Computed values

| Formula | Space group | Functional | D(E) averaged from about 0.4 eV below to about 0.4 eV above E_F [states/eV per atom] |
|---|---|---|---|
| Zr2TiN2 | C2/m | r2SCAN-L | 0.444 |
| SnGe2Si4 | P1 | GGA-PBEsol | 0.141 |